Computed values

- YZn (Cmcm): DFT (r2SCAN) ε′(633 nm) -7.7, ε2 at 633 nm 14